Calculated properties

cubic Cu₃Fe [#225], constrained to the Ni₃Fe lattice by BLYP => net moment 0.70 μB/atom